{"compound": "GaOSc3", "space_group": "C2/c", "method": "HISS", "calculated band gap [eV]": 0.00}
{"compound": "AsC2Mn4Sn", "space_group": "P-6m2", "method": "PET-OMat-S (machine-learned potential)", "remark": "not the ground state", "bulk modulus [GPa]": 173}
{"compound": "Ge2Nb2SiTi3Zr", "space_group": "Amm2", "system": "biaxially strained by -2.4% in the (010) plane", "method": "LDA", "calculated band gap [eV]": 0.00}
{"compound": "Ba2CaSe3", "space_group": "P-3m1", "method": "TASK", "calculated smallest direct gap [eV]": 3.735}
{"compound": "Se4Ti3", "space_group": "C2/m", "system": "+3.6% shear, axes [010] and [001]", "method": "HSE06", "remark": "doubtful", "largest spin moment on one atom [μB]": 0.874}
{"compound": "Lu6O3N2", "space_group": "C2/m", "system": "-0.75% biaxial strain in the (100) plane", "method": "HSE06", "density of states within about 0.4 eV of the Fermi level [states/eV per atom]": 0.281}
{"compound": "OSiSn3", "space_group": "Cmcm", "method": "MACE-MPA-0 (machine-learned potential)", "remark": "doubtful: it relaxed to a cell whose proportions differ from the given one's by over 8%", "formation energy [eV per atom]": -0.19}
{"compound": "B3CTi4", "space_group": "Pm-3m", "system": "keeping the Hf4B3C lattice", "method": "PBEsol", "reflectance at 589 nm [%]": 45.20, "refractive index at 589 nm": 2.828, "extinction coefficient at 589 nm": 2.447, "refractive index at 193 nm": 1.196, "extinction coefficient at 193 nm": 2.055}
{"compound": "InSe", "system": "two-dimensional structure", "method": "GLLB-SC", "hole mass (harmonic mean over directions) [m_e]": 4.047}
{"compound": "NbRu2Zn", "space_group": "Fm-3m", "method": "PBEsol", "formation energy [eV per atom]": -0.24}
{"compound": "ILi6O5P", "space_group": "F-43m", "method": "BEEF-vdW", "onset of strong absorption (10 per μm) [eV]": 6.157, "reflectance at 589 nm [%]": 8.581, "refractive index at 589 nm": 1.829, "extinction coefficient at 589 nm": 0.000, "refractive index at 193 nm": 2.620, "extinction coefficient at 193 nm": 0.332}
{"compound": "Ag2BaNb2O7", "space_group": "I4/mmm", "method": "LDA", "electron effective mass [electron masses]": 0.49}